Simulation summary

Neutral Pd on the Sb site (site 2 of 2) in Pd₁₂GaSb₃ (P4/mmm) (32-atom cell, μ_i = μ_i(pure element)) was studied in r²SCAN+rVV10 (remark: doubtful: it includes the strain energy of another functional's geometry), where its formation enthalpy equals 1.14 eV.